Simulation summary

Formula & System & Method & Remark & Result \\
\hline
amorphous HfO$_{2}$ with 6.7×10¹⁴ OH/cm² & reaction GaCl3 → GaCl2* + Cl* at a full inhibitor layer of aniline (bound by aniline + OH* → C6H6N* + H2O; 4.2 per nm²), less one molecule per cell,, 1.19 nm² supercell & rev-vdW-DF2//r2SCAN+rVV10 & not checked against measurements; in the adsorbed product the ligand only bridges to the surface; one patch of a glass that a learned potential made & ΔE, separated reactants → adsorbed products -0.53 eV \\
TiN(111) covered by a complete O layer continuing the N sublattice, with H on one third of the O atoms & reaction Ru(C6H6)(chd) → Ru(C6H6)* + chd (Ru(C6H6)(chd) = (benzene)(1,3-cyclohexadiene)ruthenium), 0.93 nm² supercell & optB88-vdW//r2SCAN+rVV10 & not checked against measurements; a structure isn't fully relaxed & ΔE, separated reactants → adsorbed products 0.57 eV; desorption energy E$_{des}$ of the gas-phase product 0.70 eV \\